Task: estimate the r2SCAN+D3(BJ)-ATM result for CaMg2H6 in P4/mmm.
Answer: V/N 11.6 Å^3/atom

Task: estimate the HSE result for CdGaSbTe in R3m (+1.5% biaxial strain in the (0001) plane).
Answer: V/N 32.6 Å^3/atom

Task: estimate the vdW-DF2 result for SrCsCO<sub>3</sub>F in No. 187.
Answer: V/N 18.6 Å^3/atom

Q: What does r²SCAN give for ZrSrN<sub>2</sub> in No. 166?
A: The V/N is 14.6 Å^3/atom.

Task: estimate the SG4 result for Sr2Ir3Rh in R-3m.
Answer: E<sub>form</sub> -0.16 eV/atom

Task: estimate the DFT-LDA result for RbLiHgF6 in P312 (on the lattice of KLiHgF6).
Answer: N(E) within ~0.2 eV of E<sub>F</sub> 1.000 states/eV per atom

Q: What does r2SCAN+rVV10 give for WNbTe4 in Amm2?
A: The N(E) within ~0.4 eV of E<sub>F</sub> is 0.463 states/eV per atom.

Task: estimate the PBEsol+D3(BJ) result for carborundum in No. 65 (at 6 GPa).
Answer: lowest optical-branch frequency at the BZ center (negative for an imaginary mode) 213.1 1/cm

Task: estimate the r²SCAN result for Ga<sub>2</sub>Pb<sub>3</sub>O<sub>6</sub> in No. 139 (remark: doubtful).
Answer: hole effective mass (harmonic mean over directions) 0.908 m₀

Q: What does r2SCAN+rVV10 give for In3Al2P4Sb in Imm2 (remark: doubtful: it includes the strain energy of another functional's geometry)?
A: The E<sub>form</sub> is -0.39 eV/atom.

Task: estimate the r²SCAN result for Ti2WNbC4 in P4mm.
Answer: V/N 10.5 Å^3/atom

Q: What does GGA-PBEsol give for W<sub>3</sub>Ta<sub>2</sub>Ti in No. 38?
A: The N(E) within ~0.2 eV of E<sub>F</sub> is 0.933 states/eV per atom, the G<sub>VRH</sub> is 86.48 GPa, the aggregate Young's modulus Y (VRH) is 231.6 GPa, the direction-averaged Drude plasma frequency is 6.402 eV, the bulk resistivity × MFP, directional mean is 6.745 10⁻¹⁶ Ω m² and the ν<sub>H</sub> is 0.339.

Task: estimate the GGA-PBEsol result for MgZnTe2 in P-4m2.
Answer: V/N 30.5 Å^3/atom

Q: What does GGA-PBEsol give for Cu4SnGeS6 in Cm?
A: The calculated band gap is 0.00 eV.

Q: What does GGA-PBEsol give for NbSiP in P4/nmm?
A: The bulk modulus is 182 GPa.

Task: estimate the GGA-PBEsol result for Ga4AlP5 in I-4.
Answer: transverse wave speed c<sub>T</sub> in a polycrystalline solid 3.681 km/s and θ<sub>D</sub> from elastic constants 446.8 K